First-principles data

With PET-OMat-S (machine-learned potential), we obtain for Ca₃LaIn₄ (I4̄m2) a formation energy from the elements of -0.50 eV atom⁻¹. With PBEsol, we obtain for FeRuZnGe (I4/mmm) (remark: doubtful: it includes the strain energy of another functional's geometry) a formation energy from the elements of -0.04 eV atom⁻¹.